We ran r²SCAN with HSE06 band edges on interstitial zinc in β-Zn2P2O7 in C2/m (remark: further charges may be stable) and found that its emission width at 300 K (hole capture at charge 0) is 0.77 eV.
We ran r²SCAN+U on Ca2Fe3O8(-111) surface in P-1 (O termination above O and O) and found that its surface energy is 0.60 J/m².
When a chlorine-for-selenium substitution in GeIrSe in P21 (2a (0.34, 0.26, 0.94)) is calculated with DFT-HSE06, the transition level above valence band (+1/0) is 0.77 eV, the transition level below conduction band (+1/0) is 0.58 eV, the transition level above valence band (0/-1) is 0.89 eV and the transition level below conduction band (0/-1) is 0.46 eV.
When a defect pair of a niobium-for-hafnium substitution and the nitrogen interstitial in monoclinic HfO2 in P21/c is calculated with DFT-HSE06 (remark: Nb_Hf–N_i can rearrange into a lower defect; N_i can rearrange into a lower defect), the binding energy (positive if they attract) (Fermi level at the host's own trapped hole's level) is 0.00 eV, the binding energy (positive if they attract) (Fermi level at mid-gap) is 0.70 eV and the binding energy (positive if they attract) (between neutral defects) is 1.88 eV.
We ran r²SCAN+U on the (12-1) surface of La3VO5(OH)3 in P21/m (ending in H (out of VOH) over O, H, O2H, O, VO (out of VOH) and La, from the bulk band edges) and found that its ionization potential is 3.73 eV.
We ran r²SCAN+rVV10 with HSE06 band edges on ordered GaSb0.75As0.25 in P-43m and found that its p type limit above valence band is -0.93 eV and its n type limit below conduction band is -0.59 eV.
When A15 Nb3Te(111) surface (a half-occupied layer of Nb termination above Te) is calculated with DFT-r2SCAN, the outer atoms move out from slab middle (Nb) is -0.23 Å.
We ran DD-RSH-CAM on the hydrogen interstitial in ZrMo2O8 in C2/m (remark: further charges may be stable) and found that its emission width at 300 K (hole capture at charge 0) is 0.86 eV.
When SrCu4S3(010) surface in Cmcm (Sr termination above 2 S, from the bulk band edges) is calculated with DFT-HSE06, the ionization potential is 3.72 eV.
When La5CuTi2O7S5(101) surface in Pnma (S (out of LaS) termination above La (out of LaS) and OS) is calculated with DFT-r2SCAN, the surface energy is 0.82 J/m².
When the (11-20) surface of KAuF6 in R-3m (ending in 2 F over KAuF2, from the bulk band edges) is calculated with DFT-HSE06, the electron affinity is 6.46 eV.
When Pt vacancy in Sr8PtSi2O14 in C2 is calculated with r²SCAN with HSE06 band edges (remark: further charges may be stable), the transition level above valence band (0/-2) is 1.46 eV, the transition level below conduction band (0/-2) is 2.57 eV, the transition level above valence band (-2/-4) is 1.97 eV and the transition level below conduction band (-2/-4) is 2.06 eV.